{"formula": "W(110) on YF3(111) (β-YF3 structure)", "xc": "r2SCAN+rVV10", "remark": "this method failed a lab check: a work of adhesion's change between two substrates", "ideal work of separation [J m⁻²]": 0.900, "adhesion work (no more than twice the surface energy of the metal) [J m⁻²]": 0.899, "contact angle (CA) [degrees]": 140}
{"formula": "CoSi(100) [P213]/KCl(100) [Fm-3m]", "xc": "r2SCAN+rVV10", "remark": "this method failed a lab check: work of separation", "ideal work of separation [J m⁻²]": 0.663}
{"formula": "CaF2(111) [Fm-3m]/Sr2PdO3(101) [Immm], coincidence cell 2", "xc": "r2SCAN+rVV10", "ideal work of separation [J m⁻²]": 0.785, "shortest nearest-neighbor distance across the interface [Å]": 2.32, "interface dipole potential step ΔV [eV]": 1.15}
{"formula": "BeF2(10-10) [P3121]/CuInS2(101) [I-42d]", "xc": "r2SCAN+rVV10", "ideal work of separation [J m⁻²]": 0.747, "shortest nearest-neighbor distance across the interface [Å]": 2.07, "interface dipole potential step ΔV [eV]": 1.04}
{"formula": "Al(100) [Fm-3m]/SrZrO3(010) [Pnma]", "xc": "r2SCAN+rVV10", "remark": "this method failed a lab check: work of separation", "ideal work of separation [J m⁻²]": 1.31}
{"formula": "AlNbO4(001) [C2/m]/MgSe(100) [Fm-3m]", "xc": "r2SCAN+rVV10", "ideal work of separation [J m⁻²]": 0.352, "shortest nearest-neighbor distance across the interface [Å]": 2.31, "interface dipole potential step ΔV [eV]": -0.760}
{"formula": "TiSi(210) [Pnma]/Ta2Si(101) [I4/mcm]", "xc": "r2SCAN+rVV10", "ideal work of separation [J m⁻²]": 3.59, "shortest nearest-neighbor distance across the interface [Å]": 2.39, "ΔΦ (film relative to the substrate) [eV]": 0.413}
{"formula": "YGa2(10-11) [P6/mmm]/ScPt3(110) [Pm-3m]", "xc": "r2SCAN+rVV10", "ideal work of separation [J m⁻²]": 4.04, "shortest nearest-neighbor distance across the interface [Å]": 2.41, "ΔΦ (film relative to the substrate) [eV]": -0.696}
{"formula": "HfPdSn(110) [F-43m]/GaAs(110) [F-43m]", "xc": "r2SCAN+rVV10", "ideal work of separation [J m⁻²]": 1.75, "shortest nearest-neighbor distance across the interface [Å]": 2.44, "interface dipole potential step ΔV [eV]": -0.116}
{"formula": "R3m BaTiO3(11-20) on Fd-3m Ge(110), fit 2", "xc": "r2SCAN+rVV10", "ideal work of separation [J m⁻²]": 1.11, "shortest nearest-neighbor distance across the interface [Å]": 1.86, "interface dipole potential step ΔV [eV]": -1.18}
{"formula": "SnO(001) [P4/nmm]/SrTiO3(100) [Pm-3m]", "xc": "r2SCAN+rVV10", "ideal work of separation [J m⁻²]": 0.579, "shortest nearest-neighbor distance across the interface [Å]": 3.03, "interface dipole potential step ΔV [eV]": -1.05}
{"formula": "SrMg2Sb2(10-11) [P-3m1]/MoSe2(0001) [P63/mmc]", "xc": "r2SCAN+rVV10", "ideal work of separation [J m⁻²]": 0.363, "shortest nearest-neighbor distance across the interface [Å]": 2.81, "interface dipole potential step ΔV [eV]": -0.498}
{"formula": "Ti5Si4(101) [P41212]/Ba2HfS4(001) [I4/mmm], coincidence cell 2", "xc": "r2SCAN+rVV10", "remark": "this method failed a lab check: work of separation", "ideal work of separation [J m⁻²]": 1.14}
{"formula": "CaAgAs(10-10) [P-62m]/BaS3(100) [P-421m]", "xc": "r2SCAN+rVV10", "ideal work of separation [J m⁻²]": 1.66, "shortest nearest-neighbor distance across the interface [Å]": 2.33, "interface dipole potential step ΔV [eV]": -0.449}
{"formula": "Im-3m Li(111) on R-3m PtCoO2(0001), fit 2", "xc": "r2SCAN+rVV10", "ideal work of separation [J m⁻²]": 5.27, "shortest nearest-neighbor distance across the interface [Å]": 1.90, "ΔΦ (film relative to the substrate) [eV]": -4.98}
{"formula": "InSb(110) [F-43m]/Ga2AsP(100) [P-4m2] [zincblende (110)]", "xc": "r2SCAN+rVV10", "ideal work of separation [J m⁻²]": 0.687, "shortest nearest-neighbor distance across the interface [Å]": 2.57, "interface dipole potential step ΔV [eV]": -0.367}
{"formula": "Sb2Te3(0001) [R-3m]/ZrSe2(0001) [P-3m1]", "xc": "r2SCAN+rVV10", "ideal work of separation [J m⁻²]": 0.250, "shortest nearest-neighbor distance across the interface [Å]": 3.56, "interface dipole potential step ΔV [eV]": -0.296}
{"formula": "P-6m2 MoP(10-10) on P42/mnm ZnF2(110)", "xc": "r2SCAN+rVV10", "remark": "this method failed a lab check: work of separation", "ideal work of separation [J m⁻²]": 0.446}
{"formula": "P63/mmc Hf(10-11) on Fm-3m TiN(100), fit 2", "xc": "r2SCAN+rVV10", "ideal work of separation [J m⁻²]": 3.46, "shortest nearest-neighbor distance across the interface [Å]": 2.18, "ΔΦ (film relative to the substrate) [eV]": 1.29}
{"formula": "Fd-3m MgAl2O4(111) on P63/mmc MoSe2(0001)", "xc": "r2SCAN+rVV10", "ideal work of separation [J m⁻²]": 0.765, "shortest nearest-neighbor distance across the interface [Å]": 2.43, "interface dipole potential step ΔV [eV]": -0.522}
{"formula": "Im-3m Nb(100) on I41/a CaMoO4(001)", "xc": "r2SCAN+rVV10", "remark": "this method failed a lab check: work of separation", "ideal work of separation [J m⁻²]": 2.34}
{"formula": "BaMg2Bi2(0001) [P-3m1]/MoTe2(0001) [P63/mmc]", "xc": "r2SCAN+rVV10", "ideal work of separation [J m⁻²]": 0.406, "shortest nearest-neighbor distance across the interface [Å]": 3.11, "interface dipole potential step ΔV [eV]": -0.418}
{"formula": "TlSbTe2(0001) [R-3m]/WSe2(0001) [P63/mmc]", "xc": "r2SCAN+rVV10", "ideal work of separation [J m⁻²]": 0.246, "shortest nearest-neighbor distance across the interface [Å]": 3.34, "interface dipole potential step ΔV [eV]": -0.223}
{"formula": "MgF2(110) [P42/mnm]/MgB7(011) [Imma]", "xc": "r2SCAN+rVV10", "ideal work of separation [J m⁻²]": 1.13, "shortest nearest-neighbor distance across the interface [Å]": 1.99, "interface dipole potential step ΔV [eV]": 0.671}
{"formula": "Cmcm Ta3N5(001) on Fm-3m RbF(100)", "xc": "r2SCAN+rVV10", "ideal work of separation [J m⁻²]": 1.03, "shortest nearest-neighbor distance across the interface [Å]": 2.06, "interface dipole potential step ΔV [eV]": 2.36}
{"formula": "BN(0001) [P63/mmc]/CdTe(111)B [F-43m], coincidence cell 3", "xc": "r2SCAN+rVV10", "ideal work of separation [J m⁻²]": 0.332, "shortest nearest-neighbor distance across the interface [Å]": 2.57, "interface dipole potential step ΔV [eV]": -0.728}
{"formula": "F-43m CdSe(100) on Amm2 BaTiO3(100)", "xc": "r2SCAN+rVV10", "ideal work of separation [J m⁻²]": 0.620, "shortest nearest-neighbor distance across the interface [Å]": 2.25, "interface dipole potential step ΔV [eV]": 0.784}
{"formula": "MgAu(110) [Pm-3m]/InF3(0001) [R-3c]", "xc": "r2SCAN+rVV10", "remark": "this method failed a lab check: work of separation", "ideal work of separation [J m⁻²]": 1.65}
{"formula": "InP(111)A [F-43m]/PbBr2(001) [Pnma], coincidence cell 2", "xc": "r2SCAN+rVV10", "ideal work of separation [J m⁻²]": 0.482, "shortest nearest-neighbor distance across the interface [Å]": 2.70, "interface dipole potential step ΔV [eV]": -0.578}
{"formula": "Ta2N(10-10) [P-31m]/HfMo2(110) [Fd-3m], coincidence cell 2", "xc": "r2SCAN+rVV10", "ideal work of separation [J m⁻²]": 4.59, "shortest nearest-neighbor distance across the interface [Å]": 2.06, "ΔΦ (film relative to the substrate) [eV]": 0.146}
{"formula": "KMgH3(110) [Pm-3m]/B(11-20) [R-3m], coincidence cell 2", "xc": "r2SCAN+rVV10", "ideal work of separation [J m⁻²]": 2.16, "shortest nearest-neighbor distance across the interface [Å]": 1.20, "interface dipole potential step ΔV [eV]": 0.00791}
{"formula": "Fm-3m NaBr(100) on P-43m Cu3TaTe4(100)", "xc": "r2SCAN+rVV10", "ideal work of separation [J m⁻²]": 0.477, "shortest nearest-neighbor distance across the interface [Å]": 2.62, "interface dipole potential step ΔV [eV]": -0.321}